{"formula": "monoclinic ordered Sn₀.₄₃₇₅Si₀.₀₆₂₅Ge₀.₅", "sg": "No. 8", "case": "neutral missing germanium atom (site 5 of 8), 48-atom supercell, referenced to the pure elements", "xc": "DFT (LDA)", "remark": "doubtful: it includes the strain energy of another functional's geometry", "E_f [eV]": 1.1}
{"formula": "triclinic Al₆PAsSb₄", "sg": "No. 1", "case": "neutral interstitial phosphorus, 48-atom supercell, referenced to the pure elements", "xc": "DFT (r2SCAN)", "E_f [eV]": 2.0}
{"formula": "orthorhombic Al₆Ni₃Co₂Rh", "sg": "No. 38", "case": "neutral aluminum-on-nickel antisite (site 2 of 3), 24-atom supercell, referenced to the pure elements", "xc": "DFT (r2SCAN)", "remark": "doubtful: the cells may be in different spin or electronic states, so their differences needn't come from the stated change", "E_f [eV]": 1.5}
{"formula": "monoclinic Pt₄HfS₄Se₆", "sg": "No. 12", "case": "neutral missing selenium atom (site 1 of 3), 30-atom supercell, referenced to the pure elements", "xc": "HSE06+D3(BJ)", "remark": "doubtful: it includes the strain energy of another functional's geometry", "E_f [eV]": 2.7}
{"formula": "Mg14GaSn", "sg": "P-6m2", "case": "neutral Mg vacancy (next to 12 Mg), 32-atom cell, from the pure elements", "xc": "DFT (PBEsol)", "E_f [eV]": 0.9}
{"formula": "tetragonal Ga₂AgRh₂", "sg": "No. 127", "case": "neutral missing gallium atom, 30-atom supercell, referenced to the pure elements", "xc": "MACE-MPA-0 (machine-learned potential)", "E_f [eV]": 2.3}
{"formula": "AuCoO2", "sg": "R-3m", "case": "neutral Au-on-Co antisite, 28-atom cell, from the pure elements", "xc": "DFT (PBEsol)", "E_f [eV]": 5.0}
{"formula": "Bi₂S₂Se", "case": "neutral missing bismuth atom in a sheet, 35-atom supercell, referenced to the pure elements", "xc": "hybrid DFT (HSE06)", "remark": "doubtful: it includes the strain energy of another functional's geometry", "E_f [eV]": 4.6}
{"formula": "hexagonal Sn₂MnZr₆", "sg": "No. 189", "case": "neutral zirconium-on-tin antisite, 27-atom supercell, referenced to the pure elements", "xc": "hybrid DFT (HSE06)", "remark": "doubtful: it includes the strain energy of another functional's geometry", "E_f [eV]": 2.0}
{"formula": "Sc4Ir3Ag", "sg": "P4/mmm", "case": "neutral Ag vacancy, 32-atom cell, from the pure elements", "xc": "PET-MAD-S 1.6 (machine-learned potential)", "E_f [eV]": 1.3}
{"formula": "tetragonal InSrBa₂", "sg": "No. 99", "case": "neutral carbon at an interstitial site, 32-atom supercell, referenced to the pure elements", "xc": "r2SCAN+SOC", "remark": "doubtful: it includes the strain energy of another functional's geometry", "E_f [eV]": 0.8}
{"formula": "W2MoAl3N6", "sg": "P3m1", "case": "neutral W vacancy (site 1 of 2), 48-atom cell, from the pure elements", "xc": "DFT (r2SCAN)", "remark": "doubtful: the cells may differ in a second way, such as a distortion that only some of them made, so their differences needn't come from the stated change", "E_f [eV]": 1.8}
{"formula": "Sr4AuN2I", "sg": "R-3m", "case": "neutral Sr vacancy (site 2 of 2), 32-atom cell, from the pure elements", "xc": "DFT (r2SCAN)", "E_f [eV]": 4.1}
{"formula": "trigonal Nb₁₀Si₇", "sg": "No. 162", "case": "neutral interstitial niobium, in the niobium-rich limit, using a cell of 34 atoms", "xc": "hybrid DFT (HSE06)", "remark": "doubtful: it includes the strain energy of another functional's geometry", "E_f [eV]": 3.0}
{"formula": "monoclinic Al₄GaPSb₄", "sg": "No. 8", "case": "neutral aluminum-on-antimony antisite (next to 3 Al and 1 Ga), 30-atom supercell, referenced to the pure elements", "xc": "DFT (PBEsol)", "E_f [eV]": 2.3}
{"formula": "orthorhombic ordered Zr₀.₇₅Ti₀.₂₅N", "sg": "No. 65", "case": "neutral interstitial nitrogen, 32-atom supercell, referenced to the pure elements", "xc": "DFT (PBEsol)", "E_f [eV]": 2.6}
{"formula": "HfNb2VN4", "sg": "P3m1", "case": "neutral Hf-on-Nb antisite (site 1 of 2), 32-atom cell, from the pure elements", "xc": "MACE-MPA-0 (machine-learned potential)", "E_f [eV]": -1.2}
{"formula": "Pd2AgS3", "sg": "P-3m1", "case": "neutral Pd vacancy (6-fold site), 36-atom cell, from the pure elements", "xc": "hybrid DFT (HSE06)", "remark": "doubtful: it includes the strain energy of another functional's geometry", "E_f [eV]": 4.3}
{"formula": "rhombohedral Sn₂Ni₂NbY", "sg": "No. 160", "case": "neutral missing niobium atom, 24-atom supercell, referenced to the pure elements", "xc": "LAK", "remark": "doubtful: it includes the strain energy of another functional's geometry", "E_f [eV]": 3.0}
{"formula": "monoclinic MnLi₂I₅", "sg": "No. 8", "case": "neutral missing lithium atom, 32-atom supercell, referenced to the pure elements", "xc": "r2SCAN+rVV10", "remark": "doubtful: it includes the strain energy of another functional's geometry", "E_f [eV]": 3.4}
{"formula": "orthorhombic Ag₂CaTeSe₄", "sg": "No. 74", "case": "neutral tellurium-on-calcium antisite, 32-atom supercell, referenced to the pure elements", "xc": "BEEF-vdW", "remark": "doubtful: it includes the strain energy of another functional's geometry", "E_f [eV]": 3.9}
{"formula": "monoclinic GaIn₂BP₄", "sg": "No. 6", "case": "neutral missing phosphorus atom (site 1 of 4), 32-atom supercell, referenced to the pure elements", "xc": "r2SCAN+D4", "E_f [eV]": 0.8}
{"formula": "monoclinic IrRh₃Ge₄", "sg": "No. 6", "case": "neutral carbon at an interstitial site, 32-atom supercell, referenced to the pure elements", "xc": "r2SCAN+SOC", "remark": "doubtful: it includes the strain energy of another functional's geometry", "E_f [eV]": 2.0}
{"formula": "cubic Ni₄RuTa", "sg": "No. 216", "case": "neutral missing nickel atom, 24-atom supercell, referenced to the pure elements", "xc": "GAM", "remark": "doubtful: it includes the strain energy of another functional's geometry", "E_f [eV]": 2.2}